DFT results

We ran PBE+D3(BJ)+SOC on PbGeAs$_{2}$ in R3m, #160 (remark: doubtful: it includes the strain energy of another functional's geometry) and found that its formation energy is 0.2 eV per atom. When alpha-LiAlO2 in R-3m (+1% biaxial strain in the (0001) plane, other dimensions held) is calculated with DFT-PBEsol, the static dielectric constant is 12. We ran CHGNet 0.3.0 (machine-learned potential) on TaRuO$_{4}$ in Cmmm, #65 (remark: without LO-TO splitting) and found that its highest zone-center phonon is 615 cm⁻¹. When Mg$_{8}$S$_{7}$Se in P3m1, #156 (uniaxially strained by -1% along [0001]) is calculated with DFT-PBE, the electron effective mass is 0.25 electron masses. When beta-quartz SiO$_{2}$ (uniaxially strained by +4.5% along [1$\bar{1}$00]) is calculated with DFT-HSE06, the calculated band gap is 7.2 eV. Experimentally, unstrained SiO2 (quartz, P3121) has a band gap of 9.0 eV (approximate). We ran DFT-r2SCAN on TiWSi4 in Cmmm and found that its calculated band gap is 0.0 eV. We ran DFT-r2SCAN on Ti3MoSi3Ge in Pmm2 and found that its longest distance from Mo to its first shell of neighbours is 2.914 Å. When LiMnO$_{2}$ in P2/c, #13 (+4.5% shear, axes [001] and [010]) is calculated with SevenNet-0 (machine-learned potential), the energy relative to the unstrained cell is 3.148 meV/atom and the shear stress is 2.312 GPa. We ran DFT-PBE on a freestanding sheet of MoHfS$_{4}$ (in the MoReS$_{4}$ lattice) and found that its work function is 6.0 eV. We ran DFT-PBE on cubic WO$_{3}$ and found that its formation energy is -2.1 eV per atom. Experiment gives it a formation enthalpy of -843 kJ/mol, or -2.18 eV/atom (ReO3 type). When Na2Ba2H3F3 in P-4m2 (at 12 GPa) is calculated with PET-OMat-S (machine-learned potential), the volume is 13 Å³ per atom. We ran DFT-PBEsol on In$_{4}$P$_{3}$As in Cm, #8 (-1% (010) biaxial strain) and found that its volume is 26 Å³ per atom. We ran SevenNet-l3i5+D3(BJ) (machine-learned potential) on KLaTi$_{2}$O$_{6}$ in Amm2, #38 (+1.2% shear, axes [001] and [100]) and found that its energy relative to the unstrained cell is 0.475 meV/atom and its shear stress is 1.100 GPa. When GdN in Fm-3m is calculated with DFT-PBEsol, the magnetic moment is 3.5 μB per atom. Experiment gives it a saturation moment per atom of 3.3 μB (0 K). When HfNbZr$_{2}$S$_{8}$ in C222, #21 is calculated with PET-MAD-S 1.6 (machine-learned potential), the volume is 23 Å³ per atom. When a freestanding sheet of FeSe is calculated with DFT-PBE (remark: doubtful), the lattice constant a is 3.678 Å, the mean distance to the nearest neighbour is 2.304 Å and the height between the outermost atoms is 2.774 Å. We ran DFT-PBEsol on Sn$_{3}$Ge$_{3}$Si$_{2}$ in P3m1, #156 and found that its formation energy is 0.1 eV per atom. When Ti$_{4}$NbN$_{5}$ in R$\bar{3}$m, #166 (uniaxially strained by +0.75% along [11$\bar{2}$0]) is calculated with PET-MAD-S 1.6 (machine-learned potential), the volume is 10 Å³ per atom. When Ga$_{3}$AlN$_{4}$ in Pm, #6 (at p = 4 GPa) is calculated with GFN1-xTB (tight binding), the volume is 12 Å³ per atom. When VReTe$_{4}$ in P$\bar{6}$m2, #187 (at p = 0.5 GPa) is calculated with HSEsol, the magnetic moment is 0.3 μB per atom. We ran DFT-PBE on wurtzite ZnS (+2% equibiaxial strain in (0001), other strain components zero) and found that its energy relative to the unstrained cell is 7.331 meV/atom and its mean in-plane stress, positive in tension is 3.027 GPa. We ran DFT-PBE on CsKF$_{2}$ in P4/mmm, #123 and found that its volume is 25 Å³ per atom. We ran DFT-PBE on Hf$_{3}$NbO$_{8}$ in Amm2, #38 (+2.25% equibiaxial strain in (001), other strain components zero) (remark: doubtful) and found that its density of states within about 0.4 eV of the Fermi level is 0.297 states/eV per atom. We ran PET-OMat-S (machine-learned potential) on Cr$_{3}$CN$_{2}$ in Immm, #71 and found that its bulk modulus is 175 GPa. When GeSb$_{2}$S$_{4}$ in R3m, #160 is calculated with DFT-r2SCAN (remark: doubtful: the gap is so narrow that the bands may be inverted), the hole mass (harmonic mean over directions) is 1.563 m_e. When HfZr$_{3}$O$_{8}$ in P$\bar{4}$m2, #115 is calculated with HSE06@PBE, the calculated band gap is 6.1 eV. When MoFeIn in I4mm (on the lattice of MoFeAl) is calculated with DFT-PBE, the density of states within about 0.2 eV of the Fermi level is 0.788 states/eV per atom, the mean Fermi velocity is 3.116 10⁵ m/s, the spin polarisation near the Fermi level is 19.54 % and the largest spin moment on one atom is 1.133 μB. We ran DFT-PBE on K2HgAs in P63/mmc (+2% biaxial strain in the (10-10) plane, other dimensions held) and found that its calculated band gap is 0.0 eV. When a freestanding sheet of CaCl$_{2}$ (+1.5% in-plane uniaxial strain perpendicular to the shortest lattice vector) is calculated with DFT-PBEsol (remark: doubtful), the hole mass (harmonic mean over directions) is 3.123 m_e. We ran DFT-r2SCAN on Sc$_{3}$Ga$_{2}$AlN$_{6}$ in Cm, #8 and found that its electron effective mass is 0.33 electron masses. We ran DFT-PBEsol on AlTiBi2O6 in No. 225 (at 9 GPa) and found that its calculated band gap is 0.0 eV. We ran r2SCAN+SOC on tetragonal ZrO$_{2}$ and found that its electron effective mass is 0.84 electron masses.